First-principles data

According to r2SCAN on HSE06 geometries, the complex formed by a nitrogen dopant on an oxygen site and an yttrium dopant on a zirconium site in monoclinic O2Zr (charge +1, spin 1/2, on the O site with 3 Zr at a mean 2.09 Å, about C1 symmetry, nucleus: Zr with 6 O at 2.07 to 2.28 Å and 1 N at 2.28 Å, 2.28 Å from the atom with the most spin) (remark: the isotropic part is numerically unsure by about 3 MHz; the isotropic part lacks core polarization; in a test radical the isotropic part was over 25% off the all-electron value) has a ⁹¹Zr isotropic hyperfine coupling constant of 10.5 MHz.